Simulation summary

| Formula | Symmetry | Case | Functional | Remark | Result |
|---|---|---|---|---|---|
| α-AlF<sub>3</sub> | #167 | point defect B<sub>i</sub> | r2SCAN with HSE06 band edges | a lower state may be missing; an unsure finite-size correction; the host's gap may be too narrow | ε(3+/1+) − E<sub>v</sub> 5.07 eV; E<sub>c</sub> − ε(3+/1+) 5.45 eV |
| gas-phase dissociative electron attachment e⁻ + Al(vinyl)Cl2 → AlCl2 + C2H3⁻ | - | - | PBE0-D3(BJ)//ωB97X-D3(BJ) | not checked against measurements | E<sub>th</sub> (thermochemical, 0 K) 3.24 eV |
| non-crystalline In–Ga–Zn oxide with [In]:[Ga]:[Zn] = 2:2:1 | - | O atom (bonded to 1 In, 2 Ga and 1 Zn; 2.87 Å from the defect) at interstitial H (charge +1; as a hydroxyl; nearest metals In at 2.3 Å, In at 2.6 Å, In at 2.7 Å, In at 2.7 Å and Ga at 3.0 Å) | HSE06 on r2SCAN geometries | such values missed their lab check; a learned potential made the glass; includes a lasting rearrangement of the glass | ¹⁷O NMR quadrupolar coupling parameter C_Q 2.32 MHz |
| the reaction (Cp)* → cyclo[CCHCHCHCH]* + H* on Al/Ni-terminated NiAl(110) | - | - | harmonic transition-state theory on RPBE//rev-vdW-DF2 | the barrier may be too low, as DFT didn't follow the whole path | log10(k<sub>1</sub>/s⁻¹), forward step, T = 200 °C 6.2; log10(k<sub>1</sub>/s⁻¹), forward step, T = 300 °C 7.7; log10(k<sub>1</sub>/s⁻¹), forward step, T = 400 °C 8.7; log10 of the backward rate constant in site⁻¹ s⁻¹ at 300 °C and unit coverages 9.4 |
| one added water molecule (whole or as two hydroxyls) in amorphous In-Zn oxide (In:Zn = 1:5) | - | averaged over sites lining the voids | DD-PBE0 | a learned potential made the glass; not checked against measurements, and a related check on crystals missed | E<sub>2OH</sub> − E<sub>molecule</sub> -0.93 eV |
| gaseous SiMe(NH2)2 | - | name: diamido(methyl)silicon | ωB97X-D3(BJ) | - | Si–C interatomic distance 1.883 Å; r(Si-N) (center to ligand) 1.732 Å; minimum bond angle θ(C–Si–N) 106 °; largest C–Si–N bond angle 114 °; bond angle ∠(N–Si–N) 106 ° |
| hexagonal RhB | - | - | r2SCAN+rVV10//rev-vdW-DF2 | not checked against measurements | Gibbs energy of formation, harmonic approximation, 200 °C -0.462 eV atom⁻¹; Gibbs energy of formation, harmonic approximation, 300 °C -0.466 eV atom⁻¹; Gibbs energy of formation, harmonic approximation, 400 °C -0.469 eV atom⁻¹ |
| the gas-phase reaction SiH3(OiPr) → SiH2(OiPr) + H | - | - | PBE0-D3(BJ) | - | r(Si-H), leaving ligand, reactant geometry 1.490 Å; sum of Wiberg-Mayer bond orders to the leaving ligand 0.91; inverse compliance constant of the breaking bond 276 N/m; Σq_Bader over the atoms of the leaving ligand, reactant state -0.68 e; non-ZPE-corrected dissociation energy to fragments in their unrelaxed geometries 386 kJ/mol |
| polar-oriented Al<sub>0.25</sub>Ga<sub>0.75</sub>N with Si<sub>3</sub>N<sub>4</sub> overlayers | - | N atom (bonded to 2 Si at 1.64 to 1.65 Å with an angle of 137°; 3.0 Å from the defect's centre; 3.7 Å into the amorphous Si3N4 from the interface at the N face (000-1) of Al0.25Ga0.75N) at an N vacancy (charge -1; 1.8 Å into the amorphous Si3N4 from the interface at the N face (000-1) of Al0.25Ga0.75N) in a stack | HSE | one small model of the interface | q<sub>IAO</sub>(N) in the ground state -1.17 e |
| an O vacancy in amorphous In-Ga oxide (In:Ga = 3:1) | - | 180-atom sample no. 8, Fermi level at the conduction band minimum, against ½O2 | HSE | a learned potential made the glass; not checked against measurements; corrected for the glass's own relaxation | formation plus migration energy for long-range diffusion, from the lowest-energy site, charge state +2 2.72 eV |
| Ge(111):H (1 H on each outermost Ge) | - | recoil ejection of GeH from the surface, 1.25 nm² cell, 0 K, initial velocity along the outward normal given to the whole GeH unit, which is anchored by 3 Ge-Ge bonds and whose Ge sits 1.55 Å below the top atom | r2SCAN molecular dynamics | not checked against measurements | estimated outward kinetic energy of the ejected GeH after a recoil of 7.214 eV 0.41 eV; estimated outward kinetic energy of the ejected GeH after a recoil of 8.182 eV 1.46 eV |
| reaction MoBr(g) → Mo(g) + Br(g) | - | - | CCSD(T)//ωB97X-D3(BJ) | not checked against measurements; includes a large, rough spin-orbit shift | dissociation energy at 0 K 3.16 eV |